First-principles data

| crystal | symmetry | case | method | surface energy [J/m2] |
|---|---|---|---|---|
| PdNiGeSi | Pmn2₁, no. 31 | (100) facet, 3.4 Å film | PBEsol | 1.5 |